First-principles data

Within r2SCAN, HfV3 [No. 225] (remark: doubtful: the cell and its end members may not have kept one structure) is found to have a mixing enthalpy (reference states: V and Hf, both in space group Im-3m) of 135.8 meV atom⁻¹.